DFT results

indium gallium oxide (amorphous, 2 In per 1 Ga), O atom (bonded to 1 In and 2 Ga; 2.76 Å from the defect) at an O vacancy holding one H (charge +1; as H on metal; the missing O was bonded to 2 In and 1 Ga; nearest metals Ga at 1.9 Å, In at 2.1 Å, In at 2.7 Å, In at 3.3 Å and In at 3.5 Å); HSE06 on r2SCAN geometries (remark: such values missed their lab check; a learned potential made the glass); ¹⁷O quadrupole coupling constant (C_Q): 6.03 MHz
hexagonal palladium silicide [P-62m, #189], point defect Ge_i; r²SCAN; QTAIM atomic charge q(Ge): 0.37 e; magnetic moment on the Ge atom: 0 μB; relaxation volume ΔV_rel: 18.2 Å^3; minimum Ge-Pd distance: 2.40 Å; minimum Ge-Si distance: 2.82 Å
otherwise H-terminated 4H-SiC(0001), reaction H(g) + NH2* → NH* + H2(g) (abstraction by a radical) at a surface Si atom, H* on an Si next to the site, 0.98 nm² cell; r2SCAN+rVV10 (remark: not checked against measurements); adsorption energy of the reactant before it reacts (negative values mean binding): -0.09 eV; energy of reaction from isolated reactants to adsorbed products, before any product desorbs: 0.25 eV; desorption energy of the gaseous product: 0.04 eV
cubic Zn3MgSe4 [P-43m, #215], point defect Nb_Zn, alloy with ordered site occupancies; HSE06; ZPL (e⁻ capture at q = +2): 2.01 eV; lattice relaxation energy for electron capture by the +2 charge state: 0.34 eV; average phonon energy ⟨ħω⟩ for electron trapping at a defect of charge +2: 27 meV; lower bound on the Huang–Rhys factor S for electron capture in charge state +2: 12.5; classical barrier for nonradiative electron capture in the +2 charge state: 2.04 eV; Eem (radiative e⁻ capture, initial charge +2): 1.67 eV